Simulation summary

[HSE06-D3(BJ)//r2SCAN+rVV10] α-quartz SiO2(10-10) with 7.6 vicinal silanols per nm², etch step (*O)3SiF + Cl2(g) → (*O)2SiClF + *OCl (Cl2 breaking the Si-O back bond), 1.31 nm² cell (remark: not checked against measurements; the reference surface relaxed to a lower form): adsorption energy before reaction (negative if bound) = -0.32 eV, reaction energy (from the separated reactants to the product) = 2.51 eV, reaction energy (from the separated reactants to the product, at the best site found) = 1.79 eV